DFT results

According to DFT (r2SCAN), a (311)-oriented surface of Sc2RuIr in Fm-3m has a surface energy σ of 2.35 J/m². At the DFT (r2SCAN) level, a (01-18)-oriented surface of ordered Zr0.75Ti0.25N in R-3m shows a surface energy σ of 1.51 J/m². According to DFT (r2SCAN), a (101)-oriented surface of In2AlN3 in Cm has a surface energy σ of 1.59 J/m². At the r²SCAN+rVV10 level, a (110)-oriented surface of ordered Mg0.25Cd0.75S in P-43m shows a surface energy σ of 0.63 J/m². At the DFT (r2SCAN) level, a (102)-oriented surface of CuAlSeS in I212121 shows a surface energy σ of 0.60 J/m². According to DFT (r2SCAN), a (100)-oriented surface of ordered Sn0.5Ge0.5O2 in I-4 has a surface energy σ of 0.65 J/m². According to DFT (r2SCAN), a (001)-oriented surface of La3SbO7 in Cmcm has a surface energy σ of 1.18 J/m². According to DFT (r2SCAN), a (211)-oriented surface of La2Cu2Sn in P4/mbm has a surface energy σ of 0.93 J/m². At the r²SCAN+rVV10 level, a (110)-oriented surface of laffittite (AgHgAsS3) shows a surface energy σ of 0.41 J/m². At the DFT (r2SCAN) level, a (221)-oriented surface of V-phase Sc2AlSi2 shows a surface energy σ of 1.45 J/m². At the r²SCAN+rVV10 level, a (10-12)-oriented surface of Ba3BiBO3 in P63/mmc shows a surface energy σ of 0.78 J/m². At the DFT (r2SCAN) level, a (100)-oriented surface of Gd3MgO in Pm-3m shows a surface energy σ of 0.96 J/m². According to r²SCAN+rVV10, the (001) surface of ScSbS3 in Pnma has a surface energy σ of 0.23 J/m². At the DFT (r2SCAN) level, a (001)-oriented surface of Rb2Cr2O7 in C2/c (spin-unpolarized) shows a surface energy σ of 0.22 J/m². According to DFT (r2SCAN), the (112) surface of MnFeCo6 in P4/mmm has a surface energy σ of 2.32 J/m². According to r²SCAN+rVV10, the (11-1) surface of Cs4P2Se9 in C2/c has a surface energy σ of 0.26 J/m².